## Q³ α-cristobalite SiO₂(101) surface (4.9 SiOH nm⁻²), band of the O-H stretch of OH bonded to Hf and Si (one mode per cell) at the reacting site after the step Hf-O-H* + ZnEt2 → Hf-O-ZnEt* + C2H6 (earlier: HfCl4 binds at O-H and loses Cl as HCl, then H2O replaces the grafted group's Cl with OH, releasing HCl (three times)), lateral cell size 1.6 nm²
GGA-PBEsol results
remark: another conformer than in r2SCAN+rVV10; the product may have lower forms
d_avg of the bonds involved in the stretching mode: 0.985 Å

## a-InGaZnO₄ surface at a coverage of 6.9 OH/nm², band of the Hf-Cl stretch of Cl bonded to Hf (mixed with the motion of the slab's own bonds; one mode per cell) at the reacting site before the step O-HfCl3* + H2O → O-HfCl2(OH)* + HCl (earlier: HfCl4 binds at O-H and loses Cl as HCl), lateral cell size 1.2 nm²
rev-vdW-DF2 results
remark: one small patch, and a learned potential made the glass; other bonds also changed, which the equation doesn't show
d_avg of the bonds involved in the stretching mode: 2.329 Å

## bare (0001)-oriented Ru, band of the symmetric W-F stretch of F bonded to Ru and W (one mode per cell) at the reacting site after the step WF5* → WF4* + F* (earlier: WF6 dissociates at its bond to F), lateral cell size 1.0 nm²
rev-vdW-DF2 results
remark: the product may have lower forms
d_avg of the bonds involved in the stretching mode: 1.947 Å

## β-Si3N4(0001) with 6.0 NH2 and 6.0 NH per nm², band of the symmetric C-H stretch of CH2 bonded to C and N (mixed with the C-H stretch of CH3 bonded to N; one mode per cell) at the reacting site after the step N-Hf(NH2)(NEtMe)2* + NH3 → N-Hf(NH2)2(NEtMe)* + HNEtMe (earlier: Hf(NEtMe)4 binds at N-H and loses NEtMe as HNEtMe, then NH3 replaces the grafted group's NEtMe with NH2, releasing HNEtMe), 1.5 nm² cell
rev-vdW-DF2 results
remark: the product may have lower forms
d_avg of the bonds involved in the stretching mode: 1.116 Å

## Cl-terminated Si(111) (one Cl per surface Si atom), band of the Si-Cl stretch of Cl bonded to Si (one mode per cell), lateral cell size 1.2 nm²
rev-vdW-DF2 results
d_avg of the bonds involved in the stretching mode: 2.077 Å

## amorphous Al2O3 with 7.2 OH per nm², band of the antisymmetric Al-O stretch of O bonded to three Al and Hf (mixed with the motion of the slab's own bonds; one mode per cell) at the reacting site after the step O-H* + HfCl4 → O-HfCl3* + HCl, 1.1 nm² cell
r2SCAN+rVV10 results
remark: one small patch, and a learned potential made the glass; other bonds also changed, which the equation doesn't show; the product may have lower forms
d_avg of the bonds involved in the stretching mode: 1.855 Å
axial component of the bond's Cartesian interatomic force constant: 6.8 eV/Å²
band composition (share of the assigned motion): 65 %

## Mo(110), with half a layer of O in threefold hollows (2×1), band of the antisymmetric Mo-N stretch of NH2 bonded to two Mo (one mode per cell) at the reacting site after the step NH3 → NH2* + H* (NH3 dissociates at a bond to H), 1.1 nm² cell
GGA-PBEsol results
remark: the product may have lower forms
d_avg of the bonds involved in the stretching mode: 2.150 Å

## Ir(111) with 0.25 ML of O in fcc hollows, (2×2), band of the symmetric C-H stretch of CH3 bonded to Pt (3 modes per cell) at the reacting site after the step Pt(MeCp)Me3 → C9H15Pt* + H* (Pt(MeCp)Me3 dissociates at a C-H bond of the ring's methyl), lateral cell size 1.0 nm²
GGA-PBEsol results
remark: the product may have lower forms
d_avg of the bonds involved in the stretching mode: 1.102 Å

## bare (111)-oriented Ag, band of the antisymmetric Si-C stretch of CH3 bonded to Si (mixed with the rock of CH3 bonded to Si; one mode per cell) at the reacting site after the step SiMe3(NMe2) → SiMe3* + NMe2*, lateral cell size 1.2 nm²
r2SCAN+rVV10 results
remark: the product may have lower forms
d_avg of the bonds involved in the stretching mode: 1.893 Å
axial component of the bond's Cartesian interatomic force constant: 12.6 eV/Å²
band composition (share of the assigned motion): 69 %

## bare (110)-oriented Cu, band of the antisymmetric Si-C stretch of CH3 bonded to Si (mixed with the rock of CH3 bonded to Si; one mode per cell) at the reacting site after the step SiMe3(NMe2) → SiMe3* + NMe2*, lateral cell size 1.1 nm²
GGA-PBEsol results
remark: the product may have lower forms
d_avg of the bonds involved in the stretching mode: 1.895 Å

## bare (110)-oriented W, band of the C-C stretch of CH3 bonded to C (mixed with the wag of CH2 bonded to C and Ru; rock of CH2 bonded to C and Ru; the higher in wavenumber of 2 such; one mode per cell) at the reacting site after the step Ru(dmbd)(CO)3 → Ru(dmbd)(CO)2* + CO* (dmbd = 2,3-dimethylbutadiene), lateral cell size 1.1 nm²
GGA-PBEsol results
remark: the product may have lower forms
d_avg of the bonds involved in the stretching mode: 1.494 Å

## bare Al(111), band of the Al-Mo stretch of Mo bonded to four Al, two Cl and O (mixed with the motion of the slab's own bonds; one mode per cell) at the reacting site after the step MoO2Cl2 → MoOCl2* + O*, 1.1 nm² cell
r2SCAN+rVV10 results
remark: the product may have lower forms
d_avg of the bonds involved in the stretching mode: 2.630 Å
axial component of the bond's Cartesian interatomic force constant: 4.2 eV/Å²

## Ge(111), with one H on each top Ge atom, band of the antisymmetric N-C stretch of CH3 bonded to N (3 modes per cell) at the reacting site after the step Ge-H* + Hf(NMe2)4 → Ge-Hf(NMe2)3* + HNMe2, 1.2 nm² cell
rev-vdW-DF2 results
remark: the product may have lower forms
d_avg of the bonds involved in the stretching mode: 1.454 Å